{"compound": "NiAu", "space_group": "R-3m, no. 166", "system": "at the lattice parameters of PdAu", "method": "AM05", "mean density of states in a window of roughly ±0.2 eV centred on EF [states/eV per atom]": 1.494, "mean Fermi velocity ⟨vF⟩ [10⁵ m/s]": 2.613, "DOS spin polarization near EF [%]": -72.62, "maximum spin magnetic moment on a single atom [Bohr magnetons]": 0.552}
{"compound": "Li2NbVTe4", "space_group": "P-6m2", "method": "DFT (PBEsol)", "electron effective mass [m₀]": 0.96}
{"compound": "MnZnB", "space_group": "Cmmm, no. 65", "method": "DFT (PBEsol)", "volume per atom [Å^3/atom]": 10.7}
{"compound": "C5H6N2O4", "space_group": "P-1, no. 2", "system": "at 6 GPa", "method": "PBEsol+D3(BJ)", "remark": "doubtful", "electron effective mass [m₀]": 2.42}
{"compound": "ordered CdS0.5Se0.5", "space_group": "Pmmn, no. 59", "method": "MACE-MPA-0 (machine-learned potential)", "heat of formation [eV atom⁻¹]": -0.50}
{"compound": "PtSn4", "space_group": "Ccce", "system": "+0.5% uniaxial strain along [100]", "method": "DFT (r2SCAN)", "ρ_calc [g/cm3]": 9.283, "mean NN distance [angstrom]": 2.805, "shortest Pt–X distance (X in the first shell) [angstrom]": 2.805, "maximum first-shell Pt–neighbour separation r_max [angstrom]": 2.814, "mean transverse strain ε_trans [%]": -0.138}
{"compound": "LiCd2InSe4", "space_group": "I-42m", "system": "+3% biaxial strain in the (001) plane", "method": "hybrid DFT (HSE06)", "calculated bandgap energy [eV]": 1.97}
{"compound": "Zr4RuAlC2", "space_group": "P-6m2", "system": "at 12 GPa", "method": "DFT (PBEsol)", "volume per atom [Å^3/atom]": 15.0}
{"compound": "HfCrAl6", "space_group": "P4/mmm, no. 123", "method": "DFT (PBEsol)", "remark": "without LO-TO splitting", "top zone-centre optical mode [cm^-1]": 353}
{"compound": "Ba3LaAg4", "space_group": "R-3m, no. 166", "method": "PET-OMAD-S (machine-learned potential)", "heat of formation [eV atom⁻¹]": -0.16}
{"compound": "ordered HgSe0.5Te0.5", "space_group": "C2, no. 5", "method": "M06-SX", "remark": "doubtful: it includes the strain energy of another functional's geometry", "relative energy vs. I-42m ordering [meV per atom]": 1.138}
{"compound": "Np", "space_group": "Im-3m", "method": "DFT (r2SCAN)", "unit cell dimension a [angstrom]": 3.249, "ρ_calc [g/cm3]": 22.96, "mean NN distance [angstrom]": 2.813, "observed": "Np (α, Pnma): density = 20.25 g/cm³ (293 K)"}
{"compound": "Fe2Mn", "space_group": "C2/m, no. 12", "system": "[010] axis strained by +3%, remaining dimensions unchanged", "method": "HSE03", "mean density of states in a window of roughly ±0.4 eV centred on EF [states/eV per atom]": 0.470, "maximum spin magnetic moment on a single atom [Bohr magnetons]": 3.482}
{"compound": "C3H5Cl5NNb", "space_group": "Pna21, no. 33", "method": "rVV10", "heat of formation [eV atom⁻¹]": -0.70}
{"compound": "NaBaTeF", "space_group": "P4/nmm, no. 129", "method": "RS-DDH", "calculated direct gap Eg,dir [eV]": 3.968}
{"compound": "ScZrTaO6", "space_group": "P42nm, no. 102", "system": "at 10 GPa", "method": "DFT (PBEsol)", "volume per atom [Å^3/atom]": 11.6}
{"compound": "LiScPb2O6", "space_group": "R3, no. 146", "method": "evGW@r²SCAN", "calculated bandgap energy [eV]": 2.40}
{"compound": "HgZn4S2Te3", "space_group": "R3m, no. 160", "method": "PET-OMAD-S (machine-learned potential)", "elastic stiffness c44 [GPa]": 19.02, "polycrystalline Poisson's ratio ν (Hill average)": 0.321, "polycrystalline longitudinal elastic wave velocity vl [km s⁻¹]": 3.687, "transverse acoustic velocity vT in polycrystalline form [km s⁻¹]": 1.894, "Debye temperature (elastic) [K]": 214.6}
{"compound": "TaFe4Au", "space_group": "F-43m, no. 216", "method": "DFT (r2SCAN)", "magnetization M [Bohr magnetons per atom]": 1.50}
{"compound": "Lu3O4I", "space_group": "P4/mmm, no. 123", "method": "DFT (PBEsol)", "remark": "without LO-TO splitting", "top zone-centre optical mode [cm^-1]": 556}
{"compound": "MnCoPd2Ni2", "space_group": "P2/m, no. 10", "method": "PET-OMat-S (machine-learned potential)", "incompressibility [GPa]": 171}
{"compound": "Ni3Rh3Al2", "space_group": "Pmmm", "method": "hybrid DFT (HSE06)", "magnetization M [Bohr magnetons per atom]": 0.44}
{"compound": "Sc2Co4SnGe", "space_group": "P4/nmm, no. 129", "system": "at the lattice parameters of Sc2Ir4SnGe", "method": "PET-OMat-S (machine-learned potential)", "elastic stiffness c44 [GPa]": 39.79, "polycrystalline Poisson's ratio ν (Hill average)": 0.285, "polycrystalline longitudinal elastic wave velocity vl [km s⁻¹]": 4.192, "transverse acoustic velocity vT in polycrystalline form [km s⁻¹]": 2.299, "Debye temperature (elastic) [K]": 301.7}
{"compound": "VNi2Si", "space_group": "P21/m, no. 11", "system": "at 5 GPa", "method": "DFT (PBEsol)", "volume per atom [Å^3/atom]": 11.1}
{"compound": "Ga2Al5Sb7", "space_group": "R3m, no. 160", "method": "DFT (PBEsol)", "electron effective mass [m₀]": 0.09}
{"compound": "MnCo2Ga3", "space_group": "P4/mmm, no. 123", "system": "at the lattice parameters of MnCo2Al3", "method": "MS-B86bl", "magnetization M [Bohr magnetons per atom]": 0.41}
{"compound": "BaMg2Au2", "space_group": "I4/mmm, no. 139", "system": "uniaxial [001] strain of +1.5%", "method": "DFT (LDA)", "volume per atom [Å^3/atom]": 23.8}
{"compound": "RuGeO4", "space_group": "Cmmm, no. 65", "method": "PET-OMAD-S (machine-learned potential)", "volume per atom [Å^3/atom]": 10.0}
{"compound": "TaIr2", "space_group": "Fd-3m, no. 227", "system": "at the lattice parameters of TaCo2", "method": "mBEEF", "mean density of states in a window of roughly ±0.2 eV centred on EF [states/eV per atom]": 0.795}
{"compound": "NbCoNiAl", "space_group": "F-43m, no. 216", "system": "-1.5% biaxial strain parallel to (001)", "method": "DFT (LDA)", "mean density of states in a window of roughly ±0.2 eV centred on EF [states/eV per atom]": 1.130, "mean Fermi velocity ⟨vF⟩ [10⁵ m/s]": 1.824, "maximum spin magnetic moment on a single atom [Bohr magnetons]": 0.000}
{"compound": "Cd4SnS5", "space_group": "I4/mmm, no. 139", "method": "DFT (PBEsol)", "mean density of states in a window of roughly ±0.2 eV centred on EF [states/eV per atom]": 0.129}
{"compound": "CO2", "space_group": "Pbcn, no. 60", "system": "at 1.5 GPa", "method": "DD-r²SCANH", "calculated bandgap energy [eV]": 11.79}